Calculated properties

InCrO3 (space group R3c), Co_Cr, 1 out of 8 / DFT (PBEsol) / net spin magnetic moment per cell 21 Bohr magnetons / maximum site-projected spin moment 2.790 Bohr magnetons
rutile-type SiO2, N_O, 1 out of 16 / DFT (PBEsol) / net spin magnetic moment per cell 0.999 Bohr magnetons / maximum site-projected spin moment 0.526 Bohr magnetons
HfSnS2Se2 (space group P2/m), sheet, 1 layer / r2SCAN+D3(BJ) / calculated Eg (direct) 1.291 eV
ordered GeTe0.75Se0.25, Sb_Te (site 2 of 2) in a sheet, Sb doping level: 16.7% / DFT (PBEsol) / calculated widest DOS gap near the Fermi level EF 0.464 eV / calculated occupied-unoccupied gap 0.000 eV